V2O(PO4) (No. 141) / DFT-r2SCAN / atomic volume 11.2 Å3/atom
RbAuI2 (No. 15) / r²SCAN+rVV10 / atomic volume 41.6 Å3/atom